crystal, system, functional, remark, result
pristine (101) face of TiO2 in the anatase structure, "ordered monolayer of the phosphonic acid C18H39O3P (R-PO(OH)2 → RPO3H* + H*, R = octadecyl, H* on a surface anion)", rev-vdW-DF2, "this kind of calculation missed its lab check; at one density or more, protons moved, so the layer isn't quite the equation's product", "most favourable monolayer density in terms of energy per molecule (of 2.58, 3.45 and 5.17) 2.58 molecules/nm²"
step MoO2F2* + B* → MoO2F* + BF* on Mo(110) with a preadsorbed B coverage of 23.2 nm⁻², periodic surface cell of 1.12 square nanometres, rev-vdW-DF2, -, Mo-F separation at the saddle point for the dissociating bond 2.00 angstrom; F-B separation at the saddle point for the nascent bond 1.98 angstrom; magnitude of the TS imaginary frequency with the slab atoms held fixed 168 cm-1; q_Bader(ads) at the TS -0.14 e; ΔE_ZPE‡ for the forward reaction -0.04 eV
asymmetric 43.1° grain boundary (3 -15 5)/(13 -9 3) (Σ37) in CsCl-type RuAl, -, r2SCAN + Landauer transport, this method missed its lab check on pure metals' clean boundaries, RA product 1.61 fΩ m²; mean probability of electron backscattering into the (3 -15 5) grain for incidence from that grain 67.8 %; mean probability of electron backscattering into the (13 -9 3) grain for incidence from that grain 68.7 %; Landauer conductance per unit area 0.4233 ×10¹⁵ S/m²
"theta-phase CuAl2, (101)[010] symmetric tilt GB, W on Cu site", A = 0.92 nm² per solute, DFT (r2SCAN), not checked against measurements; a lower structure of the clean boundary exists, "change in ideal work of separation per segregant atom, Rice-Wang thermodynamic model, segregant remaining at its as-fractured site (negative if embrittling) 0.50 eV; change in ideal work of separation per area, solute remaining where cleavage leaves it 0.09 J m⁻²; surface segregation energy from a substitutional site in bulk CuAl2, solute left at its as-cleaved site (negative if bound) 0.37 eV"
gaseous Zr(GeH3)Cl3⁻, "doublet, anion of: trichloro(germyl)zirconium", ωB97X-D3(BJ), -, zero-point energy 0.687 eV; lowest harmonic vibrational frequency 41 cm-1; highest vibrational frequency in the harmonic approximation 2039 cm-1
rock-salt MgO, Rh replacing Mg, hybrid DFT (HSE06), -, "E_ZPL (hole capture, initial charge 0) 3.71 eV; Franck–Condon relaxation energy on hole trapping by the 0 charge state 1.54 eV; mean phonon energy ħω for hole capture at q = 0 69 meV; lower limit of the Huang-Rhys parameter for hole capture at q = 0 22.3; classical barrier ΔE_b for non-radiative hole capture in the 0 charge state 0.76 eV; peak emission energy E_em for hole capture at charge 0 (if radiative) 2.16 eV"
amorphous In-Zn-O with In:Zn = 1:3, "O atom (bonded to 3 Zn; to 4 Zn without the defect; 1.72 Å from the defect) at interstitial H (charge +1; as a hydroxyl; nearest metals Zn at 2.5 Å, Zn at 2.5 Å, Zn at 2.5 Å, Zn at 2.6 Å and Zn at 2.7 Å)", DFT (r2SCAN), "not checked against measurements; a learned potential made the glass; without the cell's charged background, about 0.2 eV higher per unit of positive charge; with the core hole its sign may differ", initial-state O 1s core-level binding energy shift relative to the O average in the defect-free film -0.19 eV; initial-state oxygen 1s core-electron binding energy minus that of the same atom without the defect -0.09 eV
aqueous-phase silicon–nitrogen bond scission by HF with H3O⁺ participation in silicon oxynitride modeled as the Si(OSiH3)3-NHSiH3 cluster, "3 additional explicit water molecules, 1 M preassociated etchant, associative pathway", ωB97M-V/C-PCM//B3LYP-D4, this method missed its lab check; the change with temperature is unreliable; ωB97M-V's Si-N barriers are far below those from measured etch rates, lg(k/s⁻¹) per bond from Eyring theory at 80 °C and c(preassociated etchant) = 1 mol/L 6.5